Simulation summary

Formula; Space group; Functional; r2SCAN electron mean free path at room temperature [nm]
Ni₃PtZn₄; Pmmm; phonons alone in r2SCAN, at 300 K; 26.7